First-principles data

Crystal, System, Method, Remark, Reaction enthalpy at 298 K [eV]
reaction Ni(tmeda)Cl2(g) → Ni(s) + tmeda(g) + Cl2(g), tmeda: tetramethylethylenediamine, ωB97M(2) with measured sublimation enthalpies, the same calculation in ωB97M-V missed its lab check, 3.45
reaction of one gaseous W(CH3)6 with one gaseous NH3 to give solid tungsten plus one gaseous HCN and 5 gaseous CH4, -, CCSD(T) with measured sublimation enthalpies, -, -4.76
the reaction MoH2Cp2(g) + 2/3 CH3OH(g) → Mo(s) + 10/3 CH3CCH(g) + 2/3 HCHO(g), -, CCSD(T) with measured sublimation enthalpies, -, 4.23
the reaction RhF6(g) + 3 HCOOH(g) → Rh(s) + 3 CO2(g) + 6 HF(g), -, CCSD(T) with measured sublimation enthalpies, -, -11.13